First-principles data

Ra2MgBi2 (Ibam) | r2SCAN+rVV10 | average Ra Bader charge: 1.30 e | average Mg Bader charge: 1.46 e | average Bi Bader charge: -2.03 e